Computed values

DFT-r2SCAN run on K₃Cu₃P₂ (No. 166) finished: high-frequency dielectric constant ε∞ (r2SCAN) = 6.94
r²SCAN+rVV10 run on Mg4P2IBr (I-42m) finished: mean atomic volume = 28 Å3/atom